First-principles data

- In-Ga-O in the amorphous phase (In:Ga at. ratio 2:1), O atom (bonded to 2 In and 2 Ga at 1.88 to 2.31 Å), sample 8, generated by quenching, no defect introduced: LAK on r²SCAN geometries (remark: such values missed their lab check; a learned potential made the glass) ¹⁷O quadrupolar coupling constant C_Q 2.76 MHz
- In-Ga-O in the amorphous phase (In:Ga at. ratio 1:2), O atom (bonded to 3 Ga; 3.30 Å from the defect) at interstitial H (charge -1; as H on metal; nearest metals Ga at 1.5 Å, Ga at 2.8 Å, Ga at 3.0 Å, Ga at 3.3 Å and In at 3.4 Å): LAK on r²SCAN geometries (remark: such values missed their lab check; a learned potential made the glass; usually not the lowest form at this charge) ¹⁷O quadrupolar coupling constant C_Q 5.75 MHz
- In-Ga-O in the amorphous phase (In:Ga at. ratio 1:5), O atom (bonded to 3 Ga at 1.81 to 1.93 Å), sample 4, generated by quenching, no defect introduced: LAK on r²SCAN geometries (remark: such values missed their lab check; a learned potential made the glass) ¹⁷O quadrupolar coupling constant C_Q 3.88 MHz
- Ga-Zn-O in the amorphous phase (Ga:Zn at. ratio 2:1), O atom (bonded to 1 Ga and 2 Zn; 2.94 Å from the defect) at an O vacancy (charge +2; the missing O was bonded to 2 Ga and 1 Zn; nearest metals Ga at 1.9 Å, Ga at 2.2 Å, Zn at 2.5 Å, Ga at 3.4 Å and Ga at 3.5 Å): r²SCAN (remark: such values missed their lab check; a learned potential made the glass) ¹⁷O quadrupolar coupling constant C_Q 5.25 MHz, EFG tensor asymmetry 0.88